{"formula": "Na2Co3TaO8", "sg": "P1", "xc": "PBE+U", "net magnetic moment μ [μB/atom]": 0.00}
{"formula": "CeNi5", "sg": "P6/mmm", "case": "at 12 GPa, started as Imm2", "xc": "DFT (r2SCAN)", "net magnetic moment μ [μB/atom]": 0.17}
{"formula": "MnFePtNi", "sg": "Pmmm", "case": "+2.4% uniaxial strain along [100], other dimensions held", "xc": "DFT (r2SCAN)", "net magnetic moment μ [μB/atom]": 2.03}
{"formula": "PdMnSi", "sg": "P-62m", "case": "on the lattice of NbMnSi", "xc": "DFT-PBE", "net magnetic moment μ [μB/atom]": 0.92}